PdFeKO4 (space group P2/m, No. 10)
functional: r2SCAN+U
critical temperature for antiferromagnetic order: 19 K
MFA critical temperature Tc: 40 K
paramagnetic Curie–Weiss temperature: 11 K
magnon bandwidth W: 8.7 meV
maximum magnon propagation speed: 1.2 km s⁻¹
minimum spin-wave velocity: 0.29 km s⁻¹